{"formula": "Mg-Au-Zn compound Mg5Au3Zn", "sg": "P63/mcm", "xc": "r2SCAN", "Zn-site Vzz [×10²¹ V/m²]": -1.31, "EFG asymmetry parameter η at the Zn site": 0.00, "magnitude of e²qQ/h at the Zn site [MHz]": 3.86, "highest NQR transition frequency for Zn [MHz]": 1.16}
{"formula": "yttrium iridium indium boride Y2Ir5InB2", "sg": "P4/mbm", "xc": "r2SCAN", "mean ε2 over 800–2500 nm (interband only, no Drude term)": 26}
{"formula": "Zr4GaGe", "sg": "P4/mcc", "xc": "r2SCAN", "ħω_p [eV]": 3.71, "root-mean-square Fermi velocity [×10⁵ m/s]": 3.82, "electrical resistivity times electron MFP [×10⁻¹⁶ Ω m²]": 14.6, "lowest plasma frequency ωp [eV]": 3.26, "maximum plasma frequency [eV]": 4.48, "ρλ product along the best axis [×10⁻¹⁶ Ω m²]": 11.3}
{"formula": "magnesium niobium sulfide MgNb3S6", "sg": "P6322", "xc": "r2SCAN", "color coordinate L*": 66, "CIELAB red-green coordinate a*": -2, "colour coordinate b*": -4, "chroma (C*ab)": 4}